Calculated properties

C4H10N2O2 (space group #62), +1.6% biaxial strain in the (100) plane, other dimensions held
functional: r²SCAN+D4
CBM effective mass: 2.44 m0

MgLi2SnS4 (space group #121)
functional: GGA-PBEsol
isotropic shear modulus μ (Hill approximation): 15.80 GPa
modulus of elasticity (Hill average): 41.98 GPa
stiffness matrix element C11: 56.17 GPa
stiffness matrix element C12: 40.99 GPa
stiffness matrix element C13: 32.49 GPa

Rb2MnBr4 (space group #69), +1% uniaxial strain along [001]
functional: BLYP
computed electronic band gap: 2.15 eV

BaBi2Al2O7 (space group R32)
functional: M06-2X
computed minimum direct energy gap: 7.566 eV

CaZn2O3 (space group #156)
functional: rigid-ion Morse (force field)
stiffness matrix element C11: 131.6 GPa
stiffness matrix element C12: 86.93 GPa
stiffness matrix element C13: 80.54 GPa
stiffness matrix element C33: 230.7 GPa
stiffness matrix element C44: -19.87 GPa

ZrFePb2O6 (space group #225)
functional: GGA-PBEsol
remark: doubtful
formation enthalpy: -1.88 eV/atom

nitrogen dioxide (NO2) (space group #14)
functional: r²SCAN+D3(BJ)
remark: doubtful
reciprocal of the direction-averaged inverse hole effective mass: 1.329 m0

Cu2PbGeS2Se2 (space group #5), on the lattice of Cu2CdGeS2Se2
functional: HSE
mean nearest-neighbour (NN) spacing: 2.326 Å
mean bond length between the Pb site and its 4 nearest neighbours: 2.805 Å